Computed values

Pd2Cu2Sn(100) in C2/m, 12.6 Å thick film / r²SCAN+SOC (remark: doubtful: it includes the strain energy of another functional's geometry) / surface energy per unit area 1.18 J m⁻²